PET-OMat-S (machine-learned potential) run on cubic ordered SnTe₀.₂₅S₀.₇₅ [Pm3̄m] (remark: doubtful: the cell and its end members may not have kept one structure) finished: enthalpy of mixing ΔH_mix from the Fm3̄m end members SnTe and SnS = 72.64 meV atom⁻¹